crystal & system & theory & remark & result \\
\hline
atomic Cl adsorbed on Si(100)-(2×1), with one Cl on each dimer atom & 0.85/nm² coverage & ωB97M-V//r2SCAN+rVV10 & not checked against measurements; a bond of the surface opens & energy of adsorption, negative when adsorption is favorable -1.49 eV; adsorption energy referenced to half a gas-phase Cl2 molecule -0.24 eV \\
amorphous InGaO_x (In/Ga = 3/1) & In atom (bonded to 5 O; 3.51 Å from the defect) at interstitial H (charge +1; as a hydroxyl; nearest metals In at 2.6 Å, In at 2.7 Å, In at 2.8 Å, Ga at 2.9 Å and In at 3.5 Å) & r2SCAN & not checked against measurements; a learned potential made the glass; without the cell's charged background, about 0.2 eV higher per unit of positive charge; with the core hole its sign may differ & initial-state In 1s binding energy relative to the average for indium in the defect-free film -0.15 eV; initial-state indium 1s core-electron binding energy minus that of the same atom without the defect 0.07 eV \\